Computed values

When SiS$_2$ in No. 14 is calculated with PBE+D3(BJ), the total energy with respect to the Ibam structure is -9.74 meV per atom.
When SiSe$_2$ in No. 194 is calculated with PBE+D3(BJ), the total energy with respect to the Ibam structure is 391.2 meV per atom.